{"formula": "a-SiO2 with a surface OH coverage of 4.1 per nm²", "case": "tricarbonyl(trimethylenemethane)ruthenium adsorbed on a full inhibitor layer of 1,3-dimethylimidazol-2-ylidene (bound by IMe + H* → C5H9N2*; 0.7 per nm²), 1.45 nm² cell", "xc": "r²SCAN+rVV10", "remark": "one patch of a glass that a learned potential made; the slab has a lower form", "shortest O–H distance between the molecule and the surface (O in the molecule, H in the surface) [Å]": 2.24, "height of the precursor Ru atom above the topmost heavy atom of the undisturbed layer [Å]": 0.9, "adsorbate net charge from Bader analysis [e]": 0.01}
{"formula": "O-terminated TiN(111) with 1 ML O on the sites of the next N layer and H on 1/3 of the O atoms", "case": "butanal adsorbed, 0.93 nm² cell", "xc": "r²SCAN+rVV10", "shortest O–H distance between the molecule and the surface (O in the molecule, H in the surface) [Å]": 1.72, "adsorbate net charge from Bader analysis [e]": 0.02}
{"formula": "amorphous Si3N4 with 4.3 NH2 and 4.3 NH per nm²", "case": "RuO4 adsorbed on a full inhibitor layer of benzotriazole (bound by benzotriazole + NH2* → C6H4N3* + NH3; 3.4 per nm²), less one molecule per cell,, 1.16 nm² cell", "xc": "r²SCAN+rVV10", "remark": "one patch of a glass that a learned potential made; the slab has a lower form", "shortest O–H distance between the molecule and the surface (O in the molecule, H in the surface) [Å]": 2.33, "height of the precursor Ru atom above the topmost heavy atom of the undisturbed layer [Å]": -2.6, "adsorbate net charge from Bader analysis [e]": -0.19}
{"formula": "a-HfO2 with a surface OH coverage of 6.7 per nm²", "case": "tricarbonyl(trimethylenemethane)ruthenium adsorbed, 1.19 nm² cell", "xc": "r²SCAN+rVV10", "remark": "one patch of a glass that a learned potential made", "shortest O–H distance between the molecule and the surface (O in the molecule, H in the surface) [Å]": 2.25, "adsorbate net charge from Bader analysis [e]": 0.00}
{"formula": "amorphous Al2O3 with 7.2 OH per nm²", "case": "isopropoxodimethylaluminium adsorbed on a full inhibitor layer of (dimethylamino)trimethylsilane (bound by SiMe3(NMe2) + H* → SiC3H9* + C2H7N; 2.7 per nm²), 1.11 nm² cell", "xc": "r²SCAN+rVV10", "remark": "one patch of a glass that a learned potential made; the slab has a lower form", "shortest O–H distance between the molecule and the surface (O in the molecule, H in the surface) [Å]": 1.54, "shortest Al–O distance between the molecule and the surface (Al in the molecule, O in the surface) [Å]": 1.92, "height of the precursor Al atom above the topmost heavy atom of the undisturbed layer [Å]": -1.1, "adsorbate net charge from Bader analysis [e]": 0.07}